Computed values

compound & space group & system & method & remark & result \\
\hline
RuZr5 & P4/mmm, No. 123 & neutral missing zirconium atom (VZr) (site 1 of 3), zirconium-rich, 24 atoms/cell & PBEsol & - & formation energy E_f 2.26 eV \\
Cs2HOCl & P2_1/m, No. 11 & - & revTPSS & doubtful: it includes the strain energy of another functional's geometry & heat of formation -1.54 eV/atom \\
ordered ScSe0.5S0.5 & P6_3/mmc, No. 194 & selenium-site phosphorus (PSe), sublattice concentration 1/8 & HSE06 & - & DOS near E_F (about ±0.4 eV) 0.279 states/eV per atom \\
AgLaSeTe & R-3m, No. 166 & - & LDA & doubtful: it includes the strain energy of another functional's geometry & heat of formation -1.11 eV/atom \\
ordered Ga0.2Al0.8Sb & I-4m2, No. 119 & (100) face, thickness t = 6.5 Å & PBEsol & - & surface formation energy 0.65 J/m² \\
CoNbTi2 & P4/mmm, No. 123 & (110) face, thickness t = 6.4 Å & r2SCAN & - & surface formation energy 2.12 J/m² \\
ordered Mg0.5Zn0.5Ga3 & P4/mmm, No. 123 & neutral missing gallium atom (VGa) (next to 8 Ga and 4 Mg), 32-atom supercell, referenced to the pure elements & LDA+SOC & doubtful: it includes the strain energy of another functional's geometry & formation energy E_f 0.26 eV \\
Y5Pd4In & P4/mmm & (110) surface, 7.4 Å film & HSE06 & - & calculated bandgap 0.00 eV \\
RhZrP & Pnma, No. 62 & rhodium-site gold (AuRh), sublattice concentration 1/8 & PBEsol & - & DOS near E_F (about ±0.4 eV) 0.405 states/eV per atom \\
PdPtZrMg & F-43m, No. 216 & magnesium-site indium (InMg), sublattice concentration 1/8 & HSE06 & - & energy of substitution 0.04 eV \\
NaLiTe & P4/nmm & (100) surface, 6.7 Å film & r2SCAN & - & EA 2.62 eV \\
Zr2HfSe3Te3 & P3m1, No. 156 & tellurium-site sulfur (STe) (site 3 of 3), sublattice concentration 1/12 & HSE06+D3(BJ) & - & DOS near E_F (about ±0.4 eV) 0.152 states/eV per atom \\
MnGdSi & P4/nmm, No. 129 & silicon-site arsenic (AsSi), sublattice concentration 1/8 & PBEsol & - & a-axis length 3.895 Å; c 7.090 Å; mean dopant–neighbour distance over the 4 closest atoms 2.455 Å; relative change in volume per atom 0.018 % \\
ordered Sr0.5Ca0.5Bi3 & P4/mmm, No. 123 & strontium-site lanthanum (LaSr), sublattice concentration 1/4 & r2SCAN+rVV10 & doubtful & DOS near E_F (about ±0.4 eV) 0.535 states/eV per atom \\
Al4PtRu3 & R-3m, No. 166 & - & PBEsol & - & heat of formation -0.81 eV/atom \\
MnLa2MgC & P4/mmm, No. 123 & - & HSE06 & - & DOS near E_F (about ±0.4 eV) 0.563 states/eV per atom; spin polarization around the Fermi energy 13.69 %; maximum local spin moment 3.449 μB \\